First-principles data

FePtF6 (space group P-31c) by HSE06 hybrid DFT (remark: doubtful: the run may have ended in a false, metastable or unconverged electronic or spin state) → calculated band gap 0.00 eV
rutile SnO2 (space group P42/mnm) by DFT (PBEsol) → lowest Γ-point phonon frequency excluding acoustic modes (imaginary reported as negative) 103.1 cm-1
Ca2OS (space group No. 122) by PET-MAD-S 1.6 (machine-learned potential) → C11 159.7 GPa, C12 53.31 GPa, C13 38.45 GPa, C33 46.60 GPa, C44 15.12 GPa
AlFe6Ge (space group No. 187), non-spin-polarized by PBEsol+SOC → calculated band gap 0.00 eV